Calculated properties

At the r2SCAN meta-GGA level, vacancy-mediated migration of tantalum in tetragonal N1 Ti2 (P42/mnm) (substitutional on the Ti site, paired with V_Ti) shows a magnetic moment of Ta (in the lowest state) of 0.0 μB, a relaxation volume (in the lowest state) of -1.4 Å³ and a shortest Ta-N distance (in the lowest state) of 2.10 Å.